Computed values

crystal	symmetry	functional	remark	result
V-Rh compound VRh₃	P6₃/mmc, hexagonal	BLYP	doubtful: it includes the strain energy of another functional's geometry	formation energy from the elements -0.3 eV per atom
Nb₂FeIr₂CoAl₂	P4̄m2, tetragonal	hybrid DFT (HSE06)	doubtful	atomic volume 15 Å³ per atom